Calculated properties

Formula  Space group  Case  Functional  Remark  Result
orthorhombic V3NbW2Ag2  Pmm2  at 3 GPa  PBEsol  -  D(E) averaged from about 0.2 eV below to about 0.2 eV above EF 1.020 states/eV per atom
cubic Ag7In  Fm-3m  -  optB88-vdW  -  D(E) averaged from about 0.2 eV below to about 0.2 eV above EF 0.200 states/eV per atom
cubic Cr3IrN  Pm-3m  -  PET-OMat-S (machine-learned potential)  -  lowest ω_opt(Γ) (< 0 if imaginary) -87.50 cm⁻¹
monoclinic Sr2BiNbO6  C2/m  -  r²SCAN  -  aggregate shear-wave velocity VS 2.842 km/s; θD^el 386.4 K
rhombohedral BaCrS2O8  R-3  -  r²SCAN  -  magnetic moment 0.33 μB/atom
cubic MoAg  Pm-3m  -  TPSS  doubtful: it includes the strain energy of another functional's geometry  heat of formation 0.96 eV/atom
C10H6Cl2AuI4N2  P-1  -  HSE06+D3(BJ)  doubtful: it includes the strain energy of another functional's geometry  heat of formation 0.03 eV/atom
BiAs7S12  Pm  -1.6% biaxial strain in the (010) plane  PET-OMAD-S+D3(BJ) (machine-learned potential)  doubtful: it relaxed to a cell whose proportions differ from the given one's by over 8%  strain energy 1.965 meV/atom; average in-plane stress (tensile positive) -1.048 GPa
tetragonal Fe3Co4Ge  P4/mmm  -  PBEsol+DMFT  -  maximum PM-phase persistent d-shell moment 2.493 μB; largest instantaneous d-shell moment m_inst 2.726 μB
orthorhombic Pt2Se3  Cmcm  -  r2SCAN+rVV10  -  optical reflectance for 589 nm light 36.87 %; refractive index at 193 nm 1.575; extinction coefficient k at 193 nm 1.706
tetragonal NiGeS2  P4/nmm  -  HSE06  -  computed energy gap 0.00 eV
Cr4Zn2CP  P-3m1  -  PBEsol  -  crystallographic density Dx 6.907 g/cm^3; average nearest-neighbor distance 2.253 Å; unit-cell parameter a 2.744 Å; lattice constant c 14.08 Å; average nearest-neighbor distance at the 6-coordinate P site 2.348 Å
CrCu3Te4  P-43m  -  MACE-MPA-0 (machine-learned potential)  -  lowest ω_opt(Γ) (< 0 if imaginary) 54.99 cm⁻¹
monoclinic As2SeS2O2  C2/c  -  CAM-B3LYP  -  computed energy gap 4.45 eV
cubic Ti3Sn  Pm-3m  -  TM  doubtful  mean carrier speed at the Fermi energy 1.981 10⁵ m/s
orthorhombic BeCu2SiSe4  Amm2  -  r²SCAN  -  computed energy gap 0.00 eV
tetragonal CdGa2GeAs4  I-42m  on the lattice of CdGa2SnAs4  PET-OMat-S+D3(BJ) (machine-learned potential)  -  modulus of rigidity (Hill average) 28.97 GPa; polycrystalline Young's modulus (Hill) 71.93 GPa; C11 72.55 GPa; C12 35.66 GPa; C13 32.10 GPa; C33 72.53 GPa
rhombohedral LuInSe2  R-3m  -  r²SCAN  -  electron band mass 1.09 m₀
rhombohedral GaBSb2  R3m  on the lattice of InBSb2  LDA  -  D(E) averaged from about 0.2 eV below to about 0.2 eV above EF 0.085 states/eV per atom
cubic Rb4MoS4  P-43m  +1.2% shear strain between [110] and [001]  PBEsol  doubtful: the gap is so narrow that the bands may be inverted  electron band mass 0.92 m₀
TaCu2  Immm  -  HSE06  doubtful  D(E) averaged from about 0.2 eV below to about 0.2 eV above EF 0.245 states/eV per atom
Ga2Se2Te  I41md  -1.5% biaxial strain in the (001) plane  GW (G₀W₀@HSE06)  -  computed energy gap 3.11 eV
tetragonal Ti5Cu3  P4/mmm  -  rev-vdW-DF2  -  mean atomic volume 14.9 Å3/atom
Sr2Mn3Bi2O2  I4/mmm  no spin  SOGGA11  -  D(E) averaged from about 0.4 eV below to about 0.4 eV above EF 1.133 states/eV per atom